crystal & system & method & remark & Arrhenius activation energy of desorption of the gaseous product (250 °C) [eV] & log10 of the rate constant of desorption of the gaseous product in s⁻¹ (250 °C) \\
\hline
amorphous HfO2 surface bearing 6.7 OH groups per nm² & reaction O-H* + Ge2H6 → O-GeH3* + GeH4, 1.19 nm² supercell, gas pressure 10 Pa & transition-state theory on rev-vdW-DF2//r2SCAN+rVV10 & not checked against measurements; one patch of a glass that a learned potential made & 0.23 & 11.8 \\
amorphous Si3N4 with 4.3 F and 4.3 NH per nm² & reaction N-H* + Hf(NEtMe)4 → N-Hf(NEtMe)3* + HNEtMe (Hf(NEtMe)4 = tetrakis(ethylmethylamido)hafnium), 1.16 nm² cell, gas at 10 Pa & transition-state theory on rev-vdW-DF2//r2SCAN+rVV10 & not checked against measurements; its edge-sharing tetrahedra may be unusually reactive; one patch of a glass that a learned potential made; the slab has a lower form; with estimated vibrations & 0.40 & 9.6 \\